Simulation summary

GaN, lithium substitutional on gallium neighboring a nitrogen-site vacancy, net spin moment: 1 μB for charge 0, 0 μB for charge -1, metastable defect configuration for charge -1 by HSE06 (remark: one charge is never the lowest (negative U); such barriers missed their lab check, and real ones can be far lower) → classical capture barrier from the configuration-coordinate curves (electron capture at charge 0) 0.23 eV, Marcus capture barrier (electron capture at charge 0) 0.28 eV, Marcus capture barrier (hole capture at charge -1) 0.02 eV
β-Si$_{3}$N$_{4}$, hydrogen interstitial defect, net spin moment: 0 μB for charge +1, 1 μB for charge 0, metastable defect configuration for charge 0 by HSE06 (remark: one charge is never the lowest (negative U); such barriers missed their lab check, and real ones can be far lower) → classical capture barrier from the configuration-coordinate curves (hole capture at charge 0) 1.60 eV
InGaZnO4 (space group P2/m), Si on Ga's site next to a vacancy of O, with its cations ordered, on the O site with 1 Ga + 3 In neighbours at a mean 2.15 Å, net spin 0 μB at charge +3 and 1 μB at charge +2 by r2SCAN (remark: one charge is never the lowest (negative U); the pair isn't bound at some charges; from an extrapolated curve; such barriers missed their lab check, and real ones can be far lower) → classical capture barrier from the configuration-coordinate curves (electron capture at charge +3) 0.10 eV, Marcus capture barrier (electron capture at charge +3) 0.11 eV, Marcus capture barrier (hole capture at charge +2) 0.31 eV
monoclinic HfO$_{2}$ (space group P2$_{1}$/c), molybdenum interstitial defect, net spin moment: 2 μB for charge +2, 1 μB for charge +1, metastable defect configuration for charge +1 by r2SCAN (remark: from an extrapolated curve; such barriers missed their lab check, and real ones can be far lower) → classical capture barrier from the configuration-coordinate curves (electron capture at charge +2) 0.33 eV
α-quartz SiO$_{2}$ (space group P3$_{2}$21), hafnium substitutional on silicon neighboring an oxygen-site vacancy, μ$_{tot}$(q = +1) = 1 μB, μ$_{tot}$(q = 0) = 0 μB by r2SCAN (remark: one charge is never the lowest (negative U); from an extrapolated curve; such barriers missed their lab check, and real ones can be far lower) → classical capture barrier from the configuration-coordinate curves (electron capture at charge +1) 1.85 eV
Si, tin-vacancy complex, μ$_{tot}$(q = +1) = 1 μB, μ$_{tot}$(q = 0) = 2 μB by HSE06 (remark: it has rearranged away from the named sites; the spin is unsure; from an extrapolated curve; such barriers missed their lab check, and real ones can be far lower) → classical capture barrier from the configuration-coordinate curves (hole capture at charge 0) 1.54 eV
4H-SiC, iridium interstitial defect, μ$_{tot}$(q = 0) = 1 μB, μ$_{tot}$(q = -1) = 0 μB by HISS (remark: such barriers missed their lab check, and real ones can be far lower) → classical capture barrier from the configuration-coordinate curves (electron capture at charge 0) 0.36 eV, Marcus capture barrier (electron capture at charge 0) 0.17 eV, Marcus capture barrier (hole capture at charge -1) 1.03 eV